DFT results

MnSeO4 (manganese(II) selenate) (Cmcm), spins alternating (001) planes by r²SCAN => magnetic moment 0.00 μB per atom
Ru2Co3Ni3 (P-4m2), on the lattice of Fe2Co3Ni3 by r²SCAN => magnetic moment 1.28 μB per atom